Simulation summary

orthorhombic LaSi4Sr2 (space group Immm) was studied in r2SCAN, for its lowest face, where its surface energy γ equals 0.43 J/m² and its workfunction ϕ equals 1.98 eV.